DFT results

crystal; space group; case; theory; remark; result
Li8VO6; R-3; biaxially strained by +1.5% in the (0001) plane; CHGNet 0.3.0 (machine-learned potential); -; "E(ε) − E(0) 1.961 meV per atom; average in-plane stress (tensile positive) 2.413 GPa"
K3Cu3As2; R-3m; biaxially strained by +1.5% in the (0001) plane; r²SCAN; -; "E(ε) − E(0) 1.285 meV per atom; average in-plane stress (tensile positive) 0.634 GPa"
ordered CdS0.25Se0.25Te0.5; Pm; biaxially strained by +1.2% in the (001) plane; PET-OMAD-S (machine-learned potential); -; "E(ε) − E(0) 1.763 meV per atom; average in-plane stress (tensile positive) 0.777 GPa"
Cd2TiSnO6; R3; biaxially strained by -0.8% in the (0001) plane; PBEsol; -; "E(ε) − E(0) 1.984 meV per atom; average in-plane stress (tensile positive) -2.579 GPa"
ScTaIn2As2; F222; +1.5% biaxial strain in the (001) plane; SevenNet-l3i5 (machine-learned potential); -; "E(ε) − E(0) 4.024 meV per atom; average in-plane stress (tensile positive) 2.135 GPa"
Cs3AlO3; P21/c; +3% shear strain between [100] and [010]; PBEsol; -; "E(ε) − E(0) 0.671 meV per atom; σ_shear 0.311 GPa"
ordered Sn2.25Si0.75O4; C222; biaxially strained by -1.5% in the (001) plane; r²SCAN; -; "E(ε) − E(0) 3.624 meV per atom; average in-plane stress (tensile positive) -2.919 GPa"
ordered Hf0.5Zr0.5NbO4; P-4m2; biaxially strained by +2% in the (001) plane; PET-MAD-S 1.6 (machine-learned potential); -; "E(ε) − E(0) 15.30 meV per atom; average in-plane stress (tensile positive) 11.16 GPa"
CaPb2Zr3O9; Amm2; ε = +2% along [010], all other strain components zero; MACE-MPA-0 (machine-learned potential); -; "E(ε) − E(0) 4.051 meV per atom; uniaxial stress σ (positive in tension) 4.223 GPa"
ordered Ge1.5Si1.5N4; Pm; biaxially strained by -3% in the (001) plane; PET-MAD-S 1.6+D3(BJ) (machine-learned potential); -; "E(ε) − E(0) 28.01 meV per atom; average in-plane stress (tensile positive) -13.72 GPa"
GaAl2AsSb2; P3m1; +2% biaxial strain in (11-20), no Poisson relaxation; PET-MAD-S 1.6 (machine-learned potential); -; "E(ε) − E(0) 8.620 meV per atom; average in-plane stress (tensile positive) 2.486 GPa"
calcium difluoride; Fm-3m; biaxially strained by -1% in the (001) plane; r²SCAN; doubtful: it includes the strain energy of another functional's geometry; E(ε) − E(0) 2.063 meV per atom
ordered Cd0.25Hg0.25Zn0.5S; P3m1; biaxially strained by +1% in the (0001) plane; PET-MAD-S 1.6 (machine-learned potential); -; "E(ε) − E(0) 1.472 meV per atom; average in-plane stress (tensile positive) 1.025 GPa"
Li2PbMgP2O8; P-3; uniaxial strain ε = +1.6% along [11-20]; CHGNet 0.3.0 (machine-learned potential); -; "E(ε) − E(0) 0.774 meV per atom; uniaxial stress σ (positive in tension) 1.289 GPa"
ordered Ge0.5Si2.5N4; Pm; uniaxial strain ε = +2% along [010]; PET-OMAD-S (machine-learned potential); -; "E(ε) − E(0) 5.601 meV per atom; uniaxial stress σ (positive in tension) 8.274 GPa"
LaSO; Cmce; +0.75% uniaxial strain along [100]; MACE-MPA-0 (machine-learned potential); -; "E(ε) − E(0) 0.289 meV per atom; uniaxial stress σ (positive in tension) 0.658 GPa"
spinel CdIn2Se4; Fd-3m; +0.8% uniaxial strain along [111]; PET-OMat-S (machine-learned potential); -; "E(ε) − E(0) 0.352 meV per atom; uniaxial stress σ (positive in tension) 0.539 GPa"
γ′-Fe4C; Pm-3m; ε = +2.4% along [110], all other strain components zero; PBE; doubtful; E(ε) − E(0) 5.002 meV per atom
B2 MgAg; Pm-3m; biaxially strained by -1.5% in the (111) plane; SevenNet-0 (machine-learned potential); -; "E(ε) − E(0) 2.775 meV per atom; average in-plane stress (tensile positive) -1.625 GPa"
thenardite (disodium sulfate); Fddd; biaxially strained by +1.5% in the (001) plane; PBEsol; -; "E(ε) − E(0) 1.374 meV per atom; average in-plane stress (tensile positive) 1.196 GPa"
titanium(IV) oxide; Fd-3m; +2.4% biaxial strain in (001), no Poisson relaxation; GFN1-xTB (tight binding); -; "E(ε) − E(0) 10.34 meV per atom; average in-plane stress (tensile positive) 3.092 GPa"
ordered In0.5Al0.5N; P3m1; uniaxial strain ε = +1% along [0001]; PBE; -; "E(ε) − E(0) 0.974 meV per atom; uniaxial stress σ (positive in tension) 2.618 GPa"
Cd2ZnS2Se; Imm2; -2.4% biaxial strain in (010), no Poisson relaxation; PBE; -; "E(ε) − E(0) 12.99 meV per atom; average in-plane stress (tensile positive) -3.322 GPa"
hexagonal vanadium disilicide; -; +3% biaxial strain in (0001), no Poisson relaxation; PET-OMAD-S (machine-learned potential); -; "E(ε) − E(0) 26.53 meV per atom; average in-plane stress (tensile positive) 10.58 GPa"